Computed values

Q: What does HSE06-D3//r²SCAN+rVV10 give for N2 on 1 ML H-capped Si(111) (one H atop each top Si) (coverage 0.87 per nm², intact) (remark: not checked against measurements)?
A: The adsorption energy (negative if bound) is -0.09 eV.

Q: What does rev-vdW-DF2//r²SCAN+rVV10 give for Cl adsorbed on clean Cu(100), coverage 15.8 nm⁻² (1.01 nm² cell) (remark: a rebuilt layer, which a real surface needn't reach; r2SCAN+rVV10 missed its lab check on level shifts)?
A: The work function is 5.85 eV and the change in work function from the unmodified surface is 1.09 eV.